- Ba3FeGe5O14 (space group P1): DFT (r2SCAN) highest spin magnetic moment among all atomic sites 3.660 Bohr magnetons
- Zr4CoAs (space group P4/mcc): DFT (PBE) highest spin magnetic moment among all atomic sites 0.000 Bohr magnetons
- rutile NiF2 (space group P42/mnm): DFT (r2SCAN) highest spin magnetic moment among all atomic sites 1.736 Bohr magnetons [observed: ordered moment = 2 μB (rutile, for Ni)]
- Sr2OsGaO6 (space group Fm-3m): r2SCAN+D3(BJ) (remark: not the ground state) highest spin magnetic moment among all atomic sites 1.353 Bohr magnetons
- EuCd (space group R-3m): DFT (PBEsol) highest spin magnetic moment among all atomic sites 6.713 Bohr magnetons
- CoNi2WO6 (space group R3): PBEsol+U highest spin magnetic moment among all atomic sites 2.647 Bohr magnetons
- SrFe2ZrO6 (space group P4/mmm), at 12 GPa: hybrid DFT (HSE06) highest spin magnetic moment among all atomic sites 0.873 Bohr magnetons
- Rb3MgMn2F9 (space group P63/mmc): PBE+U highest spin magnetic moment among all atomic sites 4.670 Bohr magnetons
- Ca2Co3As4 (space group I4/mmm): DFT (PBE) highest spin magnetic moment among all atomic sites 0.210 Bohr magnetons
- ordered VSe1.5Te0.5, sheet, under an in-plane biaxial strain of -2.4%: hybrid DFT (HSE06) (remark: doubtful: the run may have ended in a false, metastable or unconverged electronic or spin state) highest spin magnetic moment among all atomic sites 1.340 Bohr magnetons
- Sr2MnZn2F10 (space group C2/m): PBE+U highest spin magnetic moment among all atomic sites 4.670 Bohr magnetons
- Li4CoF7 (space group F-43m): LDA+U highest spin magnetic moment among all atomic sites 3.213 Bohr magnetons
- KMnS2 (space group C2/c), +1.6% uniaxial strain along [100], other dimensions held: DFT (PBEsol) highest spin magnetic moment among all atomic sites 1.684 Bohr magnetons
- GeVN2F2 (space group Pm): HSE03 highest spin magnetic moment among all atomic sites 0.845 Bohr magnetons
- Pd2MnNiO4 (space group C2/m): hybrid DFT (HSE06) highest spin magnetic moment among all atomic sites 2.844 Bohr magnetons
- Na2NiSi2O6 (space group Fdd2): DFT (r2SCAN) highest spin magnetic moment among all atomic sites 1.690 Bohr magnetons